First-principles data

Calculations on the V(W)^0 defect in hexagonal WSi2 (supercell of 27 atoms, under silicon-rich conditions) with PBE yield an energy of formation of 1.1 eV.
With PBEsol, we obtain for the B(Fe)^0 defect in calcite-type FeBO3 (R-3c, No. 167) (relative to the pure elements, supercell of 40 atoms) an energy of formation of -0.3 eV.